{"compound": "orthorhombic GaAl intermetallic", "space_group": "Aem2, no. 39", "method": "DFT-PBE", "cell parameter a [Å]": 4.593, "cell length b [Å]": 4.499, "c lattice constant [Å]": 7.865, "ρ [g/cm3]": 3.952, "average nearest-neighbour interatomic distance [Å]": 2.547, "minimum atomic pair distance r_min [Å]": 2.547}
{"compound": "indium selenide (InSe)", "system": "In-site Ge in a sheet, 1 out of 24", "method": "DFT (LDA)", "remark": "doubtful", "M_tot per cell [μB]": 0.500, "largest atomic spin magnetic moment [μB]": 0.066}